Compound	Symmetry	Case	Method	Remark	Result
orthorhombic Co₃Zn₂B₂	Cmmm	keeping the Co₃Al₂B₂ lattice	HSE06	doubtful: the cell isn't fully relaxed	density of electronic states g(E) within roughly 0.2 eV on either side of the Fermi level 0.145 states/eV per atom; degree of spin polarisation around EF 24.65 %; highest spin magnetic moment among all atomic sites 1.790 μB
monoclinic SnSeTe	C2/m	(100) biaxial strain, ε = -1%	r²SCAN	doubtful: the average over energy may be far from the value at the Fermi level itself, and can even change the other way	density of electronic states g(E) within roughly 0.2 eV on either side of the Fermi level 0.354 states/eV per atom
orthorhombic ZrSc₂Ti₃Sn₃	Amm2	-	r2SCAN+SOC	-	density of electronic states g(E) within roughly 0.2 eV on either side of the Fermi level 1.088 states/eV per atom
hexagonal Nb₂SiC	P6₃/mmc	(0001) biaxial strain, ε = +2%	OFR2	-	density of electronic states g(E) within roughly 0.2 eV on either side of the Fermi level 0.330 states/eV per atom; ΔE vs. the undeformed cell 8.261 meV per atom; average in-plane normal stress (+ tensile, − compressive) 5.204 GPa
rhombohedral Cr₃W₃Ge₂	R32	-	r2SCAN+rVV10	-	density of electronic states g(E) within roughly 0.2 eV on either side of the Fermi level 0.611 states/eV per atom
cubic MnRhPdGa	F4̄3m	-	PBEsol+SOC	-	density of electronic states g(E) within roughly 0.2 eV on either side of the Fermi level 0.570 states/eV per atom; highest spin magnetic moment among all atomic sites 3.714 μB; maximum absolute site-resolved orbital moment m_orb 0.017 μB
orthorhombic Ti₄N₃O	Cmmm	keeping the Ti₄C₃O lattice	HSE06	-	density of electronic states g(E) within roughly 0.2 eV on either side of the Fermi level 0.286 states/eV per atom
orthorhombic Co₃PdNi₄	Pmm2	-	GGA-PBEsol	-	density of electronic states g(E) within roughly 0.2 eV on either side of the Fermi level 1.142 states/eV per atom; degree of spin polarisation around EF -72.69 %; highest spin magnetic moment among all atomic sites 1.786 μB
hexagonal K₂Cd	P6/mmm	keeping the K₂Ag lattice	HSE06	doubtful	density of electronic states g(E) within roughly 0.2 eV on either side of the Fermi level 0.573 states/eV per atom; avg. Fermi velocity vF 6.240 10⁵ m/s
tetragonal PdNiInSn	P4mm	keeping the PdNiInBi lattice	r²SCAN	-	density of electronic states g(E) within roughly 0.2 eV on either side of the Fermi level 0.400 states/eV per atom; avg. Fermi velocity vF 6.632 10⁵ m/s
rhombohedral KDyTe₂	R3̄m	-	GGA-PBEsol	-	density of electronic states g(E) within roughly 0.2 eV on either side of the Fermi level 1.670 states/eV per atom; avg. Fermi velocity vF 0.544 10⁵ m/s; degree of spin polarisation around EF -92.07 %; G_VRH 15.60 GPa; modulus of elasticity (Hill average) 39.55 GPa; C11 50.41 GPa
TaSe2	Fmm2	-	MS1	-	density of electronic states g(E) within roughly 0.2 eV on either side of the Fermi level 0.769 states/eV per atom; avg. Fermi velocity vF 2.753 10⁵ m/s